Simulation summary

HSE06 + Boltzmann transport with a constant relaxation time run on ZrCo3B2 (P6/mmm, No. 191), cell and coordinates from the r²SCAN meta-GGA (remark: the same calculation in r2SCAN missed its lab check on Hall coefficients for a constant mean free path; the lattice has imaginary phonons at 295 K in one or more functionals; the mean Hall coefficient's sign depends on the scattering that is assumed; so anisotropic that a polycrystal's value can lie far from the mean) finished: 295 K ordinary Hall coeff. (low field, B along a, − for electrons, + for holes) = 0.538 ×10⁻¹⁰ m³/C, weak-field ordinary Hall constant at 295 K for a c-axis field (positive if hole-like) = 0.072 ×10⁻¹⁰ m³/C, directional mean of the ordinary Hall coefficient for ωcτ ≪ 1 at 295 K (RH < 0 for electrons) = 0.383 ×10⁻¹⁰ m³/C
HSE06 + Boltzmann transport with a constant relaxation time run on TiRhSi (Pnma, No. 62), r2SCAN-optimized geometry with lattice parameters b < a < c (remark: the same calculation in r2SCAN missed its lab check on Hall coefficients for a constant mean free path; a component's sign depends on the scattering that is assumed) finished: 295 K ordinary Hall coeff. (low field, B along a, − for electrons, + for holes) = -0.465 ×10⁻¹⁰ m³/C, low-field ordinary Hall constant at 295 K for a field applied along the b direction (positive if hole-like) = 2.61 ×10⁻¹⁰ m³/C, weak-field ordinary Hall constant at 295 K for a c-axis field (positive if hole-like) = 0.432 ×10⁻¹⁰ m³/C, directional mean of the ordinary Hall coefficient for ωcτ ≪ 1 at 295 K (RH < 0 for electrons) = 0.858 ×10⁻¹⁰ m³/C
r2SCAN + Boltzmann transport with a constant mean free path run on Bi2Te3-type In2Te3, cell and coordinates from the r²SCAN meta-GGA (remark: this method missed its lab check; without dispersion, so weakly bound layers or chains may lie too far apart; the bands' parts of the mean Hall coefficient nearly cancel, so unequal scattering could change even its sign; so anisotropic that a polycrystal's value can lie far from the mean) finished: 295 K ordinary Hall coeff. (low field, B along a, − for electrons, + for holes) = -3.95 ×10⁻¹⁰ m³/C, weak-field ordinary Hall constant at 295 K for a c-axis field (positive if hole-like) = -17.3 ×10⁻¹⁰ m³/C, directional mean of the ordinary Hall coefficient for ωcτ ≪ 1 at 295 K (RH < 0 for electrons) = -8.42 ×10⁻¹⁰ m³/C
PBEsol + Boltzmann transport with a constant relaxation time run on D8m V5Si3, cell and coordinates from the r²SCAN meta-GGA (remark: the same calculation in r2SCAN missed its lab check on Hall coefficients for a constant mean free path; the mean Hall coefficient's sign depends on the scattering that is assumed) finished: 295 K ordinary Hall coeff. (low field, B along a, − for electrons, + for holes) = -1.03 ×10⁻¹⁰ m³/C, weak-field ordinary Hall constant at 295 K for a c-axis field (positive if hole-like) = -2.52 ×10⁻¹⁰ m³/C, directional mean of the ordinary Hall coefficient for ωcτ ≪ 1 at 295 K (RH < 0 for electrons) = -1.53 ×10⁻¹⁰ m³/C
r2SCAN+SOC + Boltzmann transport with a constant mean free path run on C15 LaRh2 (Fd-3m), r2SCAN structure (remark: the same calculation in r2SCAN missed its lab check) finished: 295 K ordinary Hall coeff. (low field, − for electrons, + for holes) = 2.52 ×10⁻¹⁰ m³/C
r2SCAN+SOC + Boltzmann transport with a constant mean free path run on Chevrel LiMo6Se8, cell and coordinates from the r²SCAN meta-GGA (remark: the same calculation in r2SCAN missed its lab check; the mean Hall coefficient's sign depends on the scattering that is assumed) finished: 295 K ordinary Hall coeff. (low field, B along a, − for electrons, + for holes) = 3.46 ×10⁻¹⁰ m³/C, weak-field ordinary Hall constant at 295 K for a c-axis field (positive if hole-like) = -2.38 ×10⁻¹⁰ m³/C, directional mean of the ordinary Hall coefficient for ωcτ ≪ 1 at 295 K (RH < 0 for electrons) = 1.52 ×10⁻¹⁰ m³/C
r2SCAN+SOC + Boltzmann transport with a constant mean free path run on Lu5Ir2 (C2/c, No. 15), r2SCAN-relaxed structure, b < c < a (remark: the same calculation in r2SCAN missed its lab check) finished: directional mean of the ordinary Hall coefficient for ωcτ ≪ 1 at 295 K (RH < 0 for electrons) = -3.37 ×10⁻¹⁰ m³/C
PBEsol + Boltzmann transport with a constant mean free path run on Sc3As2 (Pnma, No. 62), r2SCAN-optimized geometry with lattice parameters b < a < c (remark: the same calculation in r2SCAN missed its lab check; the mean Hall coefficient's sign depends on the scattering that is assumed; so anisotropic that a polycrystal's value can lie far from the mean) finished: 295 K ordinary Hall coeff. (low field, B along a, − for electrons, + for holes) = -0.831 ×10⁻¹⁰ m³/C, low-field ordinary Hall constant at 295 K for a field applied along the b direction (positive if hole-like) = 3.65 ×10⁻¹⁰ m³/C, weak-field ordinary Hall constant at 295 K for a c-axis field (positive if hole-like) = -3.47 ×10⁻¹⁰ m³/C, directional mean of the ordinary Hall coefficient for ωcτ ≪ 1 at 295 K (RH < 0 for electrons) = -0.219 ×10⁻¹⁰ m³/C
PBEsol + Boltzmann transport with a constant relaxation time run on YNi4B (P6/mmm, No. 191), cell and coordinates from the r²SCAN meta-GGA (remark: the same calculation in r2SCAN missed its lab check on Hall coefficients for a constant mean free path; a component's sign depends on the scattering that is assumed; so anisotropic that a polycrystal's value can lie far from the mean) finished: 295 K ordinary Hall coeff. (low field, B along a, − for electrons, + for holes) = 2.13 ×10⁻¹⁰ m³/C, weak-field ordinary Hall constant at 295 K for a c-axis field (positive if hole-like) = 2.88 ×10⁻¹⁰ m³/C, directional mean of the ordinary Hall coefficient for ωcτ ≪ 1 at 295 K (RH < 0 for electrons) = 2.38 ×10⁻¹⁰ m³/C
r2SCAN + Boltzmann transport with electron-phonon scattering run on L12 Ni3Si (remark: this method missed its lab check on Hall coefficients for a constant mean free path) finished: 295 K ordinary Hall coeff. (low field, − for electrons, + for holes) = -8.66 ×10⁻¹⁰ m³/C, phonon-limited Hall mobility μH at 295 K = 25 cm²/Vs
LAK + Boltzmann transport with a constant relaxation time run on Laves phase CsBi2 (Fd-3m, No. 227), cell and coordinates from the r²SCAN meta-GGA (remark: the same calculation in r2SCAN missed its lab check on Hall coefficients for a constant mean free path; without dispersion, so weakly bound layers or chains may lie too far apart) finished: 295 K ordinary Hall coeff. (low field, − for electrons, + for holes) = -0.709 ×10⁻¹⁰ m³/C
r2SCAN + Boltzmann transport with a constant mean free path run on La7Ir3 (P63mc, No. 186), cell and coordinates from the r²SCAN meta-GGA (remark: this method missed its lab check) finished: 295 K ordinary Hall coeff. (low field, B along a, − for electrons, + for holes) = 5.04 ×10⁻¹⁰ m³/C, weak-field ordinary Hall constant at 295 K for a c-axis field (positive if hole-like) = 4.09 ×10⁻¹⁰ m³/C, directional mean of the ordinary Hall coefficient for ωcτ ≪ 1 at 295 K (RH < 0 for electrons) = 4.72 ×10⁻¹⁰ m³/C